Simulation summary

r2SCAN+rVV10 gives a gain peak (mostly the bend of OH bonded to Al and Si) in the infrared difference spectrum (after less before, reacting groups only, field normal to the surface, 20 cm-1 line width) of the step O-SiMe3* + AlMe2(OiPr) → O-AlMe(OiPr)* + SiMe4 (earlier: SiMe3(NMe2) binds at O-H and loses NMe2 as HNMe2) on alpha-cristobalite SiO$_{2}$ (101) surface carrying 4.9 × 10¹⁴ single silanols/cm² (A$_{cell}$ = 1.6 nm²) (remark: such values missed their lab check in r2SCAN+rVV10; the product may have lower forms) a harm. freq. of 1129 cm-1.